DFT results

H/Si(110) (H-capped everywhere but the reacting site), band of the torsion of SiH bonded to Si (mixed with the bend of H bonded to two Si; one mode per cell) at the reacting site after the step SiH2Cl* → SiH* + HCl(g) (at two bonded surface atoms (Si-SiH2Cl and Si-H)), A_cell = 1.3 nm² by r²SCAN+rVV10 (remark: the product may have lower forms) => harmonic vibrational frequency 519 1/cm, harmonic wavenumber after deuteration (H → D) 379 1/cm
β-Si3N4(0001) (NH2: 6.0 nm⁻², NH: 6.0 nm⁻²), band of the rock of CH3 bonded to Si (the highest in wavenumber of 3 such; 2 modes per cell) at the reacting site after the step N-H* + SiMe3Cl → N-SiMe2Cl* + CH4, A_cell = 1.5 nm² by r²SCAN+rVV10 (remark: such values missed their lab check in r2SCAN+rVV10; the product may have lower forms) => intensity-weighted mean harmonic frequency 842 1/cm
amorphous SiO2 with 4.1 OH per nm², band of the antisymmetric C-H stretch of CH2 bonded to C and Si (mixed with the antisymmetric C-H stretch of CH2 bonded to two C; one mode per cell) at the reacting site after the step O-H* + Si(nPr)(OMe)3 → O-Si(nPr)(OMe)2* + MeOH, 1.5 nm² cell by r²SCAN+rVV10 (remark: such values missed their lab check in r2SCAN+rVV10; one small patch, and a learned potential made the glass; the product may have lower forms) => harmonic vibrational frequency 3028 1/cm, anharmonic frequency (Morse estimate) 2898 1/cm, harmonic wavenumber after deuteration (H → D) 2241 1/cm
monoclinic HfO2 [P21/c], Sn on Hf's site next to interstitial O, charge 0, at a 3-fold site of O, C1 symmetry, local vibrational mode: the only one, mainly a stretch of O-O by r2SCAN (remark: its lab check passed, but had no case like this) => harmonic frequency 909 1/cm, harmonic LVM frequency with the defect's ¹⁶O replaced by ¹⁸O 883 1/cm, harmonic vibrational frequency with one ¹⁶O atom 1.48 Å from the defect's O replaced by ¹⁸O 884 1/cm